Simulation summary

Compound; Space group; Theory; Result; experimental value
Ho2SbO2; I4/mmm; r2SCAN; "colour CIELAB (L*) 70; colour CIELAB (a*) 23; colour CIELAB (b*) 48; colour CIELAB (C*) 53"; -
orthorhombic Sc₃Pd₂Ga₉; Immm; r2SCAN; "interband ε2 (0.5 eV) 59; interband ε2 (0.75 eV) 42; interband ε2 (1 eV) 38; interband ε2 (1.25 eV) 31; interband ε2 (1.5 eV) 36; interband ε2 (2 eV) 34"; -
rhombohedral InF₃; R3̄c; r²SCAN shifted to the HSE06 gap; "refractive index at long wavelengths 1.47; electronic permittivity 2.15; refractive index at 589 nm 1.48; birefringence at long wavelengths 0.004; birefringence at 589 nm 0.004; Abbe number 73"; refractive index = 1.453 (at 589 nm, only one index listed)
tetragonal Cu₂InAlTe₄; I4̄2m; r²SCAN+rVV10; "mean Bader basin volume (Cu) 17.0 Å³; mean Bader basin volume (In) 24.2 Å³; mean Bader basin volume (Al) 8.8 Å³; mean Bader basin volume (Te) 40.0 Å³"; -